DFT results

We ran rev-vdW-DF2 on the band of the antisymmetric Hf-O stretch of OH bonded to Hf (mixed with the bend of OH bonded to Hf; one mode per cell) at the reacting site before the step O-Hf(C5H5)(OH)2* + H2O → O-Hf(OH)3* + CpH (earlier: HfCp(NMe2)3 binds at O-H and loses NMe2 as HNMe2, then H2O replaces the grafted group's NMe2 with OH, releasing HNMe2 (twice)) on OH-terminated α-cristobalite SiO<sub>2</sub>(101) with 4.9 single Si-OH groups per nm² (cell covering 1.6 square nanometres) (remark: such values missed their lab check in r2SCAN+rVV10) and found that its harmonic wavenumber is 565 cm-1.